According to r²SCAN+rVV10, In2 Pb1 Sn1 [I-4m2] (+2% uniaxial strain along [010]) (remark: doubtful) has a ⟨v_F⟩ of 10.15 10⁵ m/s and an E_strain of 0.814 meV/atom.
According to DFT-r2SCAN, Pt2 Sr1 Zr1 [P4/mmm] (remark: doubtful) has a ⟨v_F⟩ of 4.831 10⁵ m/s.
At the WC level, Ca1 In1 Zn2 [Fm-3m] (remark: doubtful) shows a ⟨v_F⟩ of 10.32 10⁵ m/s.
At the DFT-PBEsol level, Pd1 V1 [P4/nmm] (on the lattice of TaPd) (remark: doubtful) shows a ⟨v_F⟩ of 2.228 10⁵ m/s.
According to DFT-PBEsol, LaScNiCu [Amm2] (remark: doubtful) has a ⟨v_F⟩ of 2.911 10⁵ m/s.
At the DFT-HSE06 level, Pd2AgZn [P4/mmm] (on the lattice of Au2AgZn) (remark: doubtful) shows a ⟨v_F⟩ of 12.02 10⁵ m/s.
At the DFT-PBEsol level, Ag1 In1 Se2 [P3m1] (remark: doubtful) shows a ⟨v_F⟩ of 2.541 10⁵ m/s.
At the DFT-PBEsol level, Au2 In1 Y1 [Fm-3m] (on the lattice of ZrAu2In) (remark: doubtful) shows a ⟨v_F⟩ of 8.452 10⁵ m/s.